ωB97M-V with measured sublimation enthalpies and rev-vdW-DF2's formation energy of the solid run on reaction 2 Ni(CH2CHCH2)2(g) + SiH3CH3(g) → Ni2Si(s) + 7/2 CH3CHCH2(g) + 1/2 CH2CCH2(g) + CH3(g) (remark: this method missed its lab check) finished: ΔH_rxn(298 K) = -3.36 eV
r²SCAN+rVV10 run on one Ne atom on free-standing monolayer h-BN with a six-atom hole (one ring) whose 6 rim atoms each carry one H, at the transition state for passing through finished: harmonic wavenumber ν̃ of the highest-frequency guest mode (rigid membrane) = 236 cm^-1, harmonic frequency of the adsorbate's 2nd highest mode (frozen substrate) = 226 cm^-1
r²SCAN run on Li-Ti co-doped wurtzite AlN with 4.17% Li and 8.33% Ti on the cation sites, stress-free, one quasi-random Al42Ti4Li2N48 cell, single domain (remark: not checked against measurements) finished: second-order elastic constant C11 = 366 GPa, second-order elastic constant C12 = 133 GPa, second-order elastic constant C13 = 111 GPa, second-order elastic constant C33 = 326 GPa, second-order elastic constant C44 = 112 GPa
HSE06-D3(BJ)//r²SCAN+rVV10 run on SnF4 (001) surface, reaction Sn(NMe2)* + F* + HNMe2(g) → Sn(NMe2)2* + HF(g) at a top Sn atom (originally bonded to 6 F), 1.65 nm² cell (remark: not checked against measurements; a state may be metastable) finished: ligand uptake energy (negative = exothermic) = 0.47 eV